Pb4SeS3 (Pm-3m)
functional: GGA-PBE
polycrystalline shear modulus in the Voigt-Reuss-Hill approximation: 28.75 GPa
VRH-averaged elastic modulus E: 72.57 GPa
mixing energy relative to PbS and PbSe in the Fm-3m structure: 10.02 meV/atom
Voigt-Reuss-Hill Poisson ratio ν_VRH: 0.262
polycrystalline longitudinal sound velocity: 3.457 km s⁻¹
S-wave velocity of the polycrystalline material: 1.963 km s⁻¹

MoVN2 (P-3m1)
functional: GGA-PBEsol
unit cell dimension a: 2.780 Å
length of lattice vector c: 5.443 Å
calculated density: 7.974 g/cm³
⟨dNN⟩: 2.079 Å
shortest interatomic distance: 2.053 Å